{"formula": "YSi3N5", "sg": "P212121", "case": "C on N's site, site 4a at 0.23 0.15 0.98", "xc": "r2SCAN with HSE06 band edges", "number of unpaired electrons per defect of charge +1": 0.00, "number of unpaired electrons per defect of charge 0": 1, "number of unpaired electrons per defect of charge -1": 0.00}